Computed values

[DFT-r2SCAN] HfTiSi2O8 (space group Pm), N substituting for O (site 8 of 8), 1 in 32: ΔE_sub = 4.6 eV
[DFT-PBEsol] PtCoO2 (space group R-3m, no. 166), Lu-for-Pt substitution, 1 in every 7 substituted: ΔE_sub = -3.8 eV
[DFT-r2SCAN] Sr2YAg2 (space group P4/mbm), Cd substituting for Ag, 1 in 12: ΔE_sub = 0.0 eV
[DFT-PBEsol] Ti4NbAl11 (space group P4mm, no. 99), Zr-for-Nb substitution, 1 in every 4 substituted: ΔE_sub = 0.0 eV
[SevenNet-l3i5 (machine-learned potential)] ZrPd3Ge2 (space group Pmc21, no. 26), Al-for-Ge substitution (next to 8 Pd and 1 Zr), 1 in every 8 substituted: ΔE_sub = -0.6 eV
[DFT-HSE06] In3Ga5P7As (space group Pmm2, no. 25), Pb-for-Ga substitution (site 4 of 5), 1 in every 10 substituted (remark: doubtful: it includes the strain energy of another functional's geometry): ΔE_sub = 2.2 eV
[r²SCAN+D3(BJ)] Ag2ZnSiS4 (space group Pc), As substituting for S (site 2 of 4), 1 in 16: ΔE_sub = 2.2 eV
[DFT-HSE06] SrCuBi (space group P63/mmc), Co substituting for Cu, 1 in 8 (remark: doubtful: it includes the strain energy of another functional's geometry): ΔE_sub = 0.8 eV
[PET-OMat-S (machine-learned potential)] D022 NbPd3, Re-for-Pd substitution (site 1 of 2), 1 in every 27 substituted: ΔE_sub = 1.2 eV
[r²SCAN+rVV10+SOC] Cs2ThI6 (space group P-3m1, no. 164), Cl-for-I substitution, 1 in every 18 substituted (remark: doubtful: it includes the strain energy of another functional's geometry): ΔE_sub = -0.9 eV